| formula | space group | case | functional | result |
|---|---|---|---|---|
| V15Co | Cmmm, no. 65 | Mn_V (site 2 of 7), 6.67% Mn | r2SCAN | D(E) averaged from about 0.4 eV below to about 0.4 eV above E_F 1.260 states/eV per atom |
| Hf3Zr3In | P63/m, no. 176 | - | r2SCAN+SOC | D(E) averaged from about 0.4 eV below to about 0.4 eV above E_F 0.937 states/eV per atom |
| MoVS3Se | P1, no. 1 | Sb_Mo (next to 4 S and 2 Se), 1 in 4 | r2SCAN+D3(BJ) | D(E) averaged from about 0.4 eV below to about 0.4 eV above E_F 0.502 states/eV per atom |
| Ga3Al2P3Sb2 | R3m, no. 160 | Ge_Al (next to 4 P), 25% Ge | rVV10 | D(E) averaged from about 0.4 eV below to about 0.4 eV above E_F 0.111 states/eV per atom |
| YbH2O2Cl | P21/m | - | r2SCAN+rVV10 | D(E) averaged from about 0.4 eV below to about 0.4 eV above E_F 1.984 states/eV per atom |
| Sc5Ga2Sn | Fmmm, no. 69 | - | HSE06 | D(E) averaged from about 0.4 eV below to about 0.4 eV above E_F 0.634 states/eV per atom |
| Sc2Ni3Sn2 | R3m, no. 160 | Vac_Sc^{×} (13-fold site), 28-atom cell | LDA | D(E) averaged from about 0.4 eV below to about 0.4 eV above E_F 0.719 states/eV per atom |
| WFe4Zn | F-43m, no. 216 | Fe_Zn^{×}, 24-atom cell | r2SCAN+rVV10 | D(E) averaged from about 0.4 eV below to about 0.4 eV above E_F 0.645 states/eV per atom; spin polarization near E_F 7.67 %; total magnetization of the cell 33.69 μB; largest atomic spin magnetic moment 3.011 μB |
| CaCu11Si | P-1, no. 2 | H_i^{×}, 26-atom cell | HSE06 | D(E) averaged from about 0.4 eV below to about 0.4 eV above E_F 0.232 states/eV per atom |
| ScHfNi | Pnma, no. 62 | - | r2SCAN+rVV10 | D(E) averaged from about 0.4 eV below to about 0.4 eV above E_F 0.660 states/eV per atom |
| La2Rh4AlGe3 | P-4m2, no. 115 | - | HISS | D(E) averaged from about 0.4 eV below to about 0.4 eV above E_F 0.475 states/eV per atom |
| TaWC | P-3m1, no. 164 | Nb_Ta (site 2 of 2), 6.25% Nb | PBEsol | D(E) averaged from about 0.4 eV below to about 0.4 eV above E_F 0.351 states/eV per atom |
| Ca3Ir2Si4 | C2/m, no. 12 | Ir_Si^{×} (next to 3 Ir), 27-atom cell | HISS | D(E) averaged from about 0.4 eV below to about 0.4 eV above E_F 0.327 states/eV per atom |
| cubic Nb3Sn | - | Hf_Nb, 1 in 24 | rVV10 | D(E) averaged from about 0.4 eV below to about 0.4 eV above E_F 1.167 states/eV per atom |
| ordered CuIn1.5Ga0.5 | P-4m2, no. 115 | Vac_In^{×} (site 2 of 3), 24-atom cell | PBEsol | D(E) averaged from about 0.4 eV below to about 0.4 eV above E_F 0.367 states/eV per atom |
| Sc3CoIn3Ge2 | P31m, no. 157 | Pb_Ge, 1 in 6 | r2SCAN+SOC | D(E) averaged from about 0.4 eV below to about 0.4 eV above E_F 0.433 states/eV per atom |
| ThSi2-type YSi2 | - | - | r2SCAN | D(E) averaged from about 0.4 eV below to about 0.4 eV above E_F 0.397 states/eV per atom |
| orthorhombic PtSi | Pnma, no. 62 | Sn_Pt, 1 in 16 | r2SCAN+SOC | D(E) averaged from about 0.4 eV below to about 0.4 eV above E_F 0.283 states/eV per atom |
| Sr2MgIr4Ge3 | P-4m2, no. 115 | C_i^{×}, 30-atom cell | optB88-vdW | D(E) averaged from about 0.4 eV below to about 0.4 eV above E_F 0.395 states/eV per atom |
| TiPdGe | P31m, no. 157 | Zr_Ti, 1 in 9 | PBEsol | D(E) averaged from about 0.4 eV below to about 0.4 eV above E_F 0.625 states/eV per atom |
| Sc3Rh2Ag | P4/mmm | neutral Rh vacancy, 24-atom cell | BLYP | D(E) averaged from about 0.4 eV below to about 0.4 eV above E_F 0.773 states/eV per atom |
| PtPdTeSe3 | Pc | - | optB88-vdW | D(E) averaged from about 0.4 eV below to about 0.4 eV above E_F 0.315 states/eV per atom |
| Ti2Sn3SSe9 | P1, no. 1 | S_Se^{×} (site 8 of 9), 30-atom cell | LDA | D(E) averaged from about 0.4 eV below to about 0.4 eV above E_F 0.395 states/eV per atom |
| CuMnSnSe4 | Imma, no. 74 | Vac_Cu^{×}, 28-atom cell | PBEsol | D(E) averaged from about 0.4 eV below to about 0.4 eV above E_F 0.391 states/eV per atom; spin polarization near E_F -14.06 %; total magnetization of the cell 11.05 μB; largest atomic spin magnetic moment 3.043 μB |
| Ba2Ag3In6 | P31m, no. 157 | Vac_In^{×} (4-fold site), 33-atom cell | HSE06 | D(E) averaged from about 0.4 eV below to about 0.4 eV above E_F 0.439 states/eV per atom |
| Rh2CuAl | P4/mmm, no. 123 | Cu_Al^{×}, 32-atom cell | HSE06 | D(E) averaged from about 0.4 eV below to about 0.4 eV above E_F 0.623 states/eV per atom |
| Y8GeAs3Te3 | R-3m | - | HSE06 | D(E) averaged from about 0.4 eV below to about 0.4 eV above E_F 0.351 states/eV per atom |
| NbPtCu4 | F-43m, no. 216 | Zn_Cu, 1 in 16 | PBEsol | D(E) averaged from about 0.4 eV below to about 0.4 eV above E_F 0.476 states/eV per atom |
| HfTa2AlC2 | P63/mmc | Ge substituting for C, 1 in 16 | PBEsol | D(E) averaged from about 0.4 eV below to about 0.4 eV above E_F 0.286 states/eV per atom |
| La5Ag2Zn | I4/mcm, no. 140 | - | MS1 | D(E) averaged from about 0.4 eV below to about 0.4 eV above E_F 1.089 states/eV per atom |
| Hf5Sn3 | P63/mcm, no. 193 | - | HSE12s | D(E) averaged from about 0.4 eV below to about 0.4 eV above E_F 0.460 states/eV per atom |
| HfTiIr4Zn2 | I-4m2, no. 119 | - | AM05 | D(E) averaged from about 0.4 eV below to about 0.4 eV above E_F 0.412 states/eV per atom |